Crystal & Space group & System & Theory & Remark & Result & observed \\
\hline
TaTiC & P31m & - & SevenNet-0 (machine-learned potential) & - & cell volume per atom 13.5 Å³ per atom & - \\
chalcostibite CuSbS2 & Pnma & - & HSE06 & - & computed band-gap energy 1.59 eV & band gap = 1.5 eV (approximate) \\
Y-Ni-Ga compound YNi2Ga & P6_3/mmc, #194 & - & r2SCAN & - & enthalpy of formation -0.56 eV per atom & - \\
MgCdSi2P4 & I-4, #82 & biaxial ε∥ = +1.2%, (001) plane & HSE06 & without LO-TO splitting & ω_max(Γ) 489 cm⁻¹ & - \\
Mg2Cd3SeS4 & Cm, #8 & - & PBEsol & - & computed band-gap energy 1.65 eV & - \\
MgZr2Ga & P4/mmm & - & LDA & - & enthalpy of formation -0.29 eV per atom & - \\
Sc2PN & P4/mmm, #123 & - & HSE06 & - & computed band-gap energy 0.00 eV & - \\
LaRu2GeP & I4mm, #107 & constrained to the SrRu2GeP lattice & r2SCAN & - & average nearest-neighbour interatomic distance 2.538 Å; average distance from the La site to its 22 nearest neighbors 3.534 Å & - \\
NiAs-type magnesium selenide & - & biaxial ε∥ = +1%, (0001) plane & WC & - & cell volume per atom 20.7 Å³ per atom & - \\
chalcopyrite cadmium germanium diarsenide & - & - & PET-OMAD-S (machine-learned potential) & - & lattice thermal conductivity at 300 K, averaged over x, y and z 6.081 W/mK; basal-plane (⊥ c) lattice thermal conductivity at T = 300 K 6.279 W/mK; c-axis lattice thermal conductivity at 300 K 5.686 W/mK; lattice thermal conductivity (κxx + κyy + κzz)/3 at 300 K with one isotope per element 6.152 W/mK & thermal conductivity = 4.8 W/(m K), thermal conductivity = 4.18 W/(m K) (single crystal, in the basal plane) \\
MgVO2 (magnesium vanadium oxide) & C2/m, #12 & - & PBEsol+U & - & net magnetic moment μ 0.00 Bohr magnetons per atom & - \\
Li3CuCl4 (lithium copper chloride) & I-42m, #121 & - & PBEsol & without LO-TO splitting & ω_max(Γ) 377 cm⁻¹ & - \\
BiSbSTeSe & Cm & +1% biaxial strain in the (100) plane & HSE06+D3(BJ) & - & computed direct band gap 0.573 eV & - \\
Pt-Cd-Ag compound Pt6CdAg3 & Pm, #6 & biaxial ε∥ = +1.5%, (010) plane & PBEsol & - & cell volume per atom 15.9 Å³ per atom & - \\
Pt-Cu compound Pt2Cu3 & R-3m, #166 & biaxial ε∥ = -2.4%, (0001) plane & PBEsol & - & D(E) averaged from about 0.2 eV below to about 0.2 eV above EF 0.344 states/eV per atom; strain energy per atom 20.27 meV per atom; average in-plane stress (σxx + σyy)/2 (tensile > 0) -11.39 GPa & - \\
Cu2SnTe3 & Imm2 & +2% biaxial strain in the (010) plane & LDA & - & D(E) averaged from about 0.2 eV below to about 0.2 eV above EF 0.165 states/eV per atom; strain energy per atom 6.811 meV per atom; average in-plane stress (σxx + σyy)/2 (tensile > 0) 1.892 GPa & - \\